Calculated properties

Formula, Space group, Functional, Field gradient Vzz (N) [×10²¹ V/m²], Field gradient's asymmetry (N), Quadrupole coupling size (N) [MHz], Highest NQR line (N) [MHz]
Zr4CuC2N, R-3m, DFT (r2SCAN), -0.58, 0.00, 0.287, 0.215